First-principles data

compound & space group & theory & K$_0$ [GPa] \\
\hline
Sr3MgCd3 & C2/m & r2SCAN+rVV10 & 28 \\